DFT results

According to PBEsol, a Cu<sub>Pt</sub> center in WPt<sub>4</sub> [#12] (1 in every 24 substituted) has an energy of substitution of 0.10 eV. At the AM05 level, a Sb<sub>Si</sub> center in Mg<sub>2</sub>Si [#62] (1 in every 16 substituted) (remark: doubtful: it includes the strain energy of another functional's geometry) shows an energy of substitution of -0.53 eV. According to MACE-MPA-0+D3(BJ) (machine-learned potential), As substituting for S (site 4 of 6) in Sn2S3Se [P3m1] (1 in 18) has an energy of substitution of 1.65 eV. At the HSE06 level, a Ge<sub>As</sub> center (next to 4 Ga) in ordered Ga<sub>2.5</sub>Al<sub>1.5</sub>N<sub>3</sub>As [#156] (1 in every 6 substituted) (remark: doubtful) shows an energy of substitution of 0.38 eV. According to PBEsol, a Mn<sub>Ti</sub> center in tausonite (SrTiO<sub>3</sub>) (1 in every 8 substituted) has an energy of substitution of 4.29 eV. According to PET-OMat-S (machine-learned potential), vanadium at the Zr position in C15 ZrMo<sub>2</sub> (1 in every 8 substituted) has an energy of substitution of 1.52 eV. At the HSE06 level, a S<sub>P</sub> center in WPO<sub>5</sub> [#15] (1 in every 4 substituted) shows an energy of substitution of 5.27 eV. According to MACE-MPA-0+D3(BJ) (machine-learned potential), a Se<sub>As</sub> center (site 3 of 3) in InGa<sub>5</sub>PAs<sub>5</sub> [#3] (1 in every 10 substituted) has an energy of substitution of -0.31 eV. According to HSE06, Zr substituting for Ta in beta-TaNO [P21/c] (1 in 8) (remark: doubtful: it includes the strain energy of another functional's geometry) has an energy of substitution of 0.92 eV. At the HSE06 level, P substituting for N in Ca4Pd2N [I4/mmm] (1 in 5) shows an energy of substitution of 0.70 eV. According to HSE06, a Cd<sub>Cu</sub> center (site 2 of 4) in Pd<sub>2</sub>AuCu<sub>9</sub> [#123] (1 in every 36 substituted) (remark: doubtful: it includes the strain energy of another functional's geometry) has an energy of substitution of -0.33 eV. At the HSE06 level, Cr substituting for Mo in TiTaMoRh [F-43m] (1 in 8) (remark: doubtful: it includes the strain energy of another functional's geometry) shows an energy of substitution of 1.33 eV. According to PET-OMAD-S (machine-learned potential), In substituting for Cd in Mg2Ag3Cd3 [P-6m2] (1 in 9) has an energy of substitution of 0.10 eV. According to rev-vdW-DF2, a Ge<sub>Sb</sub> center in BaRh<sub>2</sub>Sb [#166] (1 in every 8 substituted) (remark: doubtful: it includes the strain energy of another functional's geometry) has an energy of substitution of -0.25 eV. According to r2SCAN, O substituting for N (site 1 of 4) in Hf4ZrCN4 [I4mm] (1 in 20) has an energy of substitution of -1.27 eV. At the PBEsol level, V substituting for Ti in TiCuAl5 [R3m] (1 in 4) shows an energy of substitution of 0.36 eV.